compound, space group, system, theory, result, experiment
BiScO3, R3c, -, HSEsol, calculated Eg^dir 4.36 eV; density 7.47 g/cc; ΔE vs. competing phases 30 meV atom⁻¹, -
HfGeTe, P4/nmm, -, r2SCAN+rVV10, E_form -0.78 eV per atom, -
TiTa2O6, P42/mnm, -, "r2SCAN+U, with HSE06's ε∞", εs 34.1, -
Be2GeO4, Pc, temperature: 300, r2SCAN, "lattice thermal conductivity along the most conductive direction at 300 K (BTE, r2SCAN) 58.76 W m-1 K-1; isotopically pure average lattice thermal conductivity at 300 K (r2SCAN, BTE) 55.13 W m-1 K-1; 4ph scattering rate Γ_4ph normalised by the total rate for heat-carrying modes at 300 K (BTE with r2SCAN force constants) 2.0 %; phonon mean free path at 50% cumulative lattice thermal conductivity at 300 K (BTE, r2SCAN) 264.8 nm; lattice thermal conductivity along the a axis at 300 K from the Boltzmann transport equation with r2SCAN 53.09 W m-1 K-1; κL along b at 300 K (r2SCAN, phonon BTE) 43.32 W m-1 K-1", -
ScPtIn, P-62m, -, r2SCAN, mean atomic volume 19.4 Å³ per atom, -
Cs2CeO3, Cmc21, -, HSE06, HSE06 integrated intensity of the strongest infrared band 1219 km/mol per formula unit; total IR intensity per unit volume (HSE06) 31.14 km/mol per Å³; HSE06 intensity of the strongest IR band as a share of the total IR intensity 27 %; ω_max(Γ) in HSE06 without LO-TO splitting 618 1/cm, -
CoAsS, Pbca, -, r2SCAN, bulk modulus 143 GPa, -
SrBiFeTiO6, Pc, -, r2SCAN+U, density 6.70 g/cc, -
In2Se3, C2, -, HSE06, calculated Eg^dir 1.66 eV, In2Se3 (phase not stated): smallest direct gap 1.42 eV (direct)
Be3Mo2N4, P-6m2, -, r2SCAN, E_form -0.76 eV per atom, -
Ni3PtZn4, P4/mmm, -, r2SCAN, E_form -0.33 eV per atom, -
B3 BeS, -, -, a fit to the RPA's screening (on r2SCAN's bands), range-separation parameter of the model dielectric function 1.33 Å⁻¹, -